Computed values

formula; space group; method; volume [Å³ per atom]
Ti2V2Ir; I4/mmm; PET-OMAD-S (machine-learned potential); 14.1
CrNi5; P4/mmm; MACE-MPA-0 (machine-learned potential); 11.0
La4In2O; I4/mmm; r2SCAN+D3(BJ); 29.8
Lu3InO6; R-3; MACE-MPA-0 (machine-learned potential); 13.9
CuZnOS; P3m1; PBEsol; 14.2
Pd5Pt3Te12; Pm; PBEsol; 23.2
zinc blende SiGe; F-43m; vdW-DF; 23.4
Ru2Co3Ni2; R3m; PET-OMat-S (machine-learned potential); 11.9